DFT results

gas-phase dissociative ionization e⁻ + AlH(OtBu) → Al(OtBu) + H⁺ + 2 e⁻ / PBE0-D3(BJ)//ωB97X-D3(BJ) (remark: not checked against measurements) / thermochemical threshold Eth(0 K): 15.11 eV
MoHCl + O⁻ channel of DEA to gaseous Mo(O)HCl / PBE0-D3(BJ)//ωB97X-D3(BJ) (remark: not checked against measurements) / thermochemical threshold Eth(0 K): 5.04 eV
gas-phase ion-pair formation e⁻ + Mo(NtBu)(NMe2) → Mo(NtBu)⁺ + NMe2⁻ + e⁻ / r²SCAN-D4//ωB97X-D3(BJ) (remark: not checked against measurements) / thermochemical threshold Eth(0 K): 8.93 eV
the gas-phase dissociative ionization e⁻ + SnF2(NH2) → SnF2 + NH2⁺ + 2 e⁻ / B2GP-PLYP-D3(BJ)//ωB97X-D3(BJ) (remark: not checked against measurements) / thermochemical threshold Eth(0 K): 12.05 eV
the gas-phase dissociative ionization e⁻ + RuOF4 → RuF4⁺ + O + 2 e⁻ / CCSD(T)//ωB97X-D3(BJ) (remark: not checked against measurements; some of this molecule's thresholds have a large triples correction; a ground state's spin is unsure) / thermochemical threshold Eth(0 K): 15.30 eV
gas-phase electron–TaF5(OH2) collision process yielding the TaF4(OH2)⁺ fragment ion, a neutral F atom and 2 free electrons / PBE0-D3(BJ)//ωB97X-D3(BJ) (remark: not checked against measurements) / thermochemical threshold Eth(0 K): 12.68 eV
the gas-phase dissociative electron attachment e⁻ + AlMe2(dmp) → AlMe2 + dmp⁻, dmp: 3-dimethylaminopropyl / ωB97M-V//ωB97X-D3(BJ) (remark: not checked against measurements) / thermochemical threshold Eth(0 K): 4.45 eV
gas-phase ion-pair formation e⁻ + SnMe2F2 → SnMeF2⁻ + CH3⁺ + e⁻ / ωB97M-V//ωB97X-D3(BJ) (remark: not checked against measurements) / thermochemical threshold Eth(0 K): 9.82 eV
the gas-phase ion-pair formation e⁻ + SiMe2(iPr) → SiMe2⁻ + iPr⁺ + e⁻ / r²SCAN-D4//ωB97X-D3(BJ) (remark: not checked against measurements) / thermochemical threshold Eth(0 K): 9.17 eV
gas-phase dissociative electron attachment e⁻ + Si(O)Me → SiMe + O⁻ / ωB97M-V//ωB97X-D3(BJ) (remark: not checked against measurements) / thermochemical threshold Eth(0 K): 4.61 eV
process e⁻ + AlCl3(CO) → AlCl2(CO)⁻ + Cl (DEA, gas phase, product anion as loosely associated fragments) / CCSD(T)//ωB97X-D3(BJ) (remark: not checked against measurements) / thermochemical threshold Eth(0 K): 2.99 eV
gas-phase dissociative ionization e⁻ + MoCl2(NMe2) → MoCl2 + NMe2⁺ + 2 e⁻ / CCSD(T)//ωB97X-D3(BJ) (remark: not checked against measurements; a ground state's spin is unsure; the ion is taken intact, though it has a lower isomer) / thermochemical threshold Eth(0 K): 12.46 eV